According to r2SCAN+rVV10, monoclinic Y6Bi5Te in C2/m has a G-modulus of 38.4 GPa, a Young's modulus of 95.4 GPa, a transverse contraction ratio of 0.24, a calculated density of 7.67 g/cc, a bulk modulus under hydrostatic loading of 61.7 GPa and an A^U of 1.1.
At the r2SCAN+rVV10 level, BaPtP in P21/c shows a G-modulus of 31.5 GPa, a Young's modulus of 83.0 GPa, a transverse contraction ratio of 0.32, a calculated density of 8.12 g/cc, a bulk modulus under hydrostatic loading of 68.5 GPa and an A^U of 2.5.
At the r2SCAN level, tetragonal La8Sn5Bi in I-4 shows a G-modulus of 26.7 GPa, a Young's modulus of 68.0 GPa, a transverse contraction ratio of 0.27, a calculated density of 6.65 g/cc, a bulk modulus under hydrostatic loading of 49.4 GPa and an A^U of 0.18.
At the r2SCAN level, orthorhombic Ti2Rh5Al in Pbam shows a G-modulus of 108 GPa, a Young's modulus of 279 GPa, a transverse contraction ratio of 0.30, a calculated density of 9.49 g/cc, a bulk modulus under hydrostatic loading of 231 GPa and an A^U of 0.54.
According to r2SCAN, tetragonal SmIrSi3 in I4mm has a G-modulus of 68.8 GPa, a Young's modulus of 177 GPa, a transverse contraction ratio of 0.28, a calculated density of 8.15 g/cc, a bulk modulus under hydrostatic loading of 137 GPa and an A^U of 0.04.
According to r2SCAN, monoclinic Sr2Ni2Sn2N in C2/m has a G-modulus of 23.6 GPa, a Young's modulus of 61.0 GPa, a transverse contraction ratio of 0.29, a calculated density of 5.97 g/cc, a bulk modulus under hydrostatic loading of 41.0 GPa and an A^U of 2.5.
At the r2SCAN level, Ta4WMo in P4/mmm shows a G-modulus of 58.7 GPa, a Young's modulus of 162 GPa, a transverse contraction ratio of 0.38, a calculated density of 16.2 g/cc, a bulk modulus under hydrostatic loading of 228 GPa and an A^U of 0.56.
According to r2SCAN, trigonal TiMo2NiP4 in P-3m1 has a G-modulus of 114 GPa, a Young's modulus of 284 GPa, a transverse contraction ratio of 0.25, a calculated density of 6.21 g/cc, a bulk modulus under hydrostatic loading of 187 GPa and an A^U of 0.54.